{"compound": "NbO₉Sr₃Ti₂", "space_group": "P3̄m1", "method": "r²SCAN+U", "interband ε_2 at 0.5 eV": 0.47, "interband ε_2 at 0.75 eV": 0.13, "interband ε_2 at 1 eV": 0.05, "interband ε_2 at 1.25 eV": 0.03, "interband ε_2 at 1.5 eV": 0.02, "interband ε_2 at 2 eV": 0.02}
{"compound": "N₂PuU", "space_group": "R3̄m", "method": "r²SCAN", "interband ε_2 at 3 eV": 6.6, "interband ε_2 at 5 eV": 8.9}
{"compound": "AlInTi₆", "space_group": "P6̄m2", "method": "r²SCAN", "interband ε_2 at 0.5 eV": 89, "interband ε_2 at 0.75 eV": 59, "interband ε_2 at 1 eV": 47, "interband ε_2 at 1.25 eV": 31, "interband ε_2 at 1.5 eV": 22, "interband ε_2 at 2 eV": 25}
{"compound": "GaPdPtZn", "space_group": "F4̄3m", "method": "r²SCAN", "interband ε_2 at 3 eV": 6.1, "interband ε_2 at 5 eV": 5.9}
{"compound": "NiSn₂Ta₆", "space_group": "P6̄2m", "method": "r²SCAN", "interband ε_2 at 0.5 eV": 74, "interband ε_2 at 0.75 eV": 41, "interband ε_2 at 1 eV": 34, "interband ε_2 at 1.25 eV": 35, "interband ε_2 at 1.5 eV": 31, "interband ε_2 at 2 eV": 22}
{"compound": "LaAu6In", "space_group": "Pmm2", "method": "r²SCAN", "interband ε_2 at 3 eV": 8.2, "interband ε_2 at 5 eV": 6.5}
{"compound": "Al₉LaRh₂", "space_group": "I4₁/amd", "method": "r²SCAN", "interband ε_2 at 0.5 eV": 97, "interband ε_2 at 0.75 eV": 58, "interband ε_2 at 1 eV": 47, "interband ε_2 at 1.25 eV": 33, "interband ε_2 at 1.5 eV": 28, "interband ε_2 at 2 eV": 26}
{"compound": "GeSeY₂", "space_group": "I4₁/amd", "method": "r²SCAN+rVV10", "interband ε_2 at 0.5 eV": 17, "interband ε_2 at 0.75 eV": 16, "interband ε_2 at 1 eV": 15, "interband ε_2 at 1.25 eV": 14, "interband ε_2 at 1.5 eV": 13, "interband ε_2 at 2 eV": 9.4}
{"compound": "Au4InBi2Sb", "space_group": "I4/mmm", "method": "r²SCAN+rVV10", "interband ε_2 at 3 eV": 6.1, "interband ε_2 at 5 eV": 3.2}
{"compound": "Ba₂Pd₂Sn", "space_group": "Immm", "method": "r²SCAN", "interband ε_2 at 3 eV": 7.9, "interband ε_2 at 5 eV": 5.8}
{"compound": "Au₂CuLa", "space_group": "C2/c", "method": "r²SCAN", "interband ε_2 at 3 eV": 12, "interband ε_2 at 5 eV": 7.3}
{"compound": "CaCu₄Zn", "space_group": "F4̄3m", "method": "r²SCAN", "interband ε_2 at 3 eV": 9.4, "interband ε_2 at 5 eV": 3.8}
{"compound": "Ag₇MgSr₂", "space_group": "P4̄m2", "method": "r²SCAN", "interband ε_2 at 0.5 eV": 77, "interband ε_2 at 0.75 eV": 50, "interband ε_2 at 1 eV": 30, "interband ε_2 at 1.25 eV": 16, "interband ε_2 at 1.5 eV": 15, "interband ε_2 at 2 eV": 7.7}
{"compound": "BiCaZr", "space_group": "P4/nmm", "method": "r²SCAN+rVV10", "interband ε_2 at 3 eV": 15, "interband ε_2 at 5 eV": 8.9}
{"compound": "Cr₂Ir₂Ni", "space_group": "C2/m", "method": "r²SCAN", "interband ε_2 at 0.5 eV": 102, "interband ε_2 at 0.75 eV": 82, "interband ε_2 at 1 eV": 81, "interband ε_2 at 1.25 eV": 67, "interband ε_2 at 1.5 eV": 56, "interband ε_2 at 2 eV": 40}
{"compound": "Cu3Sn", "space_group": "Pm-3m", "method": "r²SCAN", "interband ε_2 at 3 eV": 8.1, "interband ε_2 at 5 eV": 7.4}
{"compound": "La2RuZn", "space_group": "Amm2", "method": "r²SCAN", "interband ε_2 at 0.5 eV": 58, "interband ε_2 at 0.75 eV": 47, "interband ε_2 at 1 eV": 33, "interband ε_2 at 1.25 eV": 30, "interband ε_2 at 1.5 eV": 30, "interband ε_2 at 2 eV": 21}
{"compound": "Ga₃Sr₃Zn₈", "space_group": "C2/m", "method": "r²SCAN", "interband ε_2 at 0.5 eV": 73, "interband ε_2 at 0.75 eV": 56, "interband ε_2 at 1 eV": 41, "interband ε_2 at 1.25 eV": 38, "interband ε_2 at 1.5 eV": 38, "interband ε_2 at 2 eV": 24}
{"compound": "Ca2Ni2Ge3", "space_group": "Cmcm", "method": "r²SCAN", "interband ε_2 at 0.5 eV": 36, "interband ε_2 at 0.75 eV": 25, "interband ε_2 at 1 eV": 23, "interband ε_2 at 1.25 eV": 25, "interband ε_2 at 1.5 eV": 21, "interband ε_2 at 2 eV": 12}
{"compound": "Ga₂Mg₂Pd₃", "space_group": "C2/m", "method": "r²SCAN", "interband ε_2 at 3 eV": 11, "interband ε_2 at 5 eV": 6.1}
{"compound": "AlFe₄V₃", "space_group": "Pmmm", "method": "r²SCAN", "interband ε_2 at 0.5 eV": 82, "interband ε_2 at 0.75 eV": 52, "interband ε_2 at 1 eV": 35, "interband ε_2 at 1.25 eV": 29, "interband ε_2 at 1.5 eV": 25, "interband ε_2 at 2 eV": 18}
{"compound": "P₂RhRuY", "space_group": "I4̄m2", "method": "r²SCAN", "interband ε_2 at 0.5 eV": 24, "interband ε_2 at 0.75 eV": 27, "interband ε_2 at 1 eV": 26, "interband ε_2 at 1.25 eV": 30, "interband ε_2 at 1.5 eV": 24, "interband ε_2 at 2 eV": 16}
{"compound": "Pt6TlSn", "space_group": "P4/mmm", "method": "r²SCAN", "interband ε_2 at 3 eV": 18, "interband ε_2 at 5 eV": 7.3}
{"compound": "Cu₂PdSc₂", "space_group": "P4/mbm", "method": "r²SCAN", "interband ε_2 at 3 eV": 12, "interband ε_2 at 5 eV": 7.5}